Calculated properties

(110) cubic MgZrCo2 surface (#225), 8.6 Å thick film by v2-sregTM -> theoretical band-gap energy 0.00 eV
Sr6InAl (I4/mmm), (100) surface, 5.7 Å film by r2SCAN meta-GGA -> theoretical band-gap energy 0.00 eV
tetragonal TiPtAu (#129) by AM05 -> theoretical band-gap energy 0.00 eV
(100) tetragonal Pd7InSb2 surface (#139), 8.0 Å thick film by HSE06 hybrid DFT -> theoretical band-gap energy 0.00 eV
orthorhombic Mg2NiS4 (#74) by r2SCAN meta-GGA -> theoretical band-gap energy 0.00 eV
ZrMnGe (I4/mmm), (100) surface, 11.3 Å film by GGA-PBEsol -> theoretical band-gap energy 0.00 eV
(110) tetragonal Ta2Co2AlSb surface (#122), 8.2 Å thick film by optPBE-vdW -> theoretical band-gap energy 0.00 eV
trigonal IrAg2CuAl4 (#156) by r2SCAN-L -> theoretical band-gap energy 0.00 eV
Sr2MgAu, (110) film, about 8 Å thick (on the ordered crystal's own axes), with Ag for the outermost Au by v2-sregTM -> theoretical band-gap energy 0.00 eV
PbSnSSe (R3m) by MS1 -> theoretical band-gap energy 0.29 eV
Mn2CuAs2O8 (P-1), (001) surface, 6.2 Å film by PBEsol+DMFT -> theoretical band-gap energy 4.25 eV
tetragonal CaNiO (#131) by HSE06 hybrid DFT -> theoretical band-gap energy 0.00 eV
orthorhombic TaMoS4 (#51) by HSE06+D3(BJ) -> theoretical band-gap energy 0.00 eV
cubic KRbLiHgF6 (#216) by DFT-LDA -> theoretical band-gap energy 0.00 eV
tetragonal CsNa2TaS4 (#121) by HSE06 hybrid DFT -> theoretical band-gap energy 3.58 eV
rhombohedral TaNb2Co9 (#166) by HSE06 hybrid DFT -> theoretical band-gap energy 0.00 eV